DFT results

[Mn(NH3)2(H2O)4]2+ (solvent: water), total spin 5/2 in an octahedral environment by B3LYP-D4/C-PCM with no outer waters => bond length d(Mn–N_ammonia) 2.229 Å, length of the shortest Mn–OH₂ bond 2.254 Å, largest Mn–Ow bond distance 2.264 Å